DFT results

Crystal  Space group  Functional  Volume [Å³ per atom]
PdRhTeO6  P-31c, #163  DFT (r2SCAN)  11
RhIrZnIn  F-43m, #216  DFT (r2SCAN)  15
La2Cu2SnGe  P-6m2, #187  DFT (r2SCAN)  24
BaAcMnS4  Cmcm, #63  DFT (r2SCAN)  24
InTiVF6  C2/c, #15  r2SCAN+U  17
Sr2Au4Sn3Sb  P-4m2, #115  DFT (r2SCAN)  25
Mg8RhZn2  C2/m, #12  DFT (r2SCAN)  19
V6ZnGa2  P-1, #2  DFT (r2SCAN)  14
Ba2Mg4InGa3  P-4m2  DFT (r2SCAN)  27
Tl5At2Cl3  C2/m  r2SCAN+rVV10  37
Lu5Mg24  I-43m  DFT (r2SCAN)  24
La3NiSi3  Imm2, #44  DFT (r2SCAN)  24
WMo2Al  Ama2, #40  DFT (r2SCAN)  15
LaNbVO6  C2, #5  r2SCAN+U  13
CrF3  Fd-3m, #227  r2SCAN+U  16
C12H12Cl2N2O3  P-1, #2  r2SCAN+rVV10  10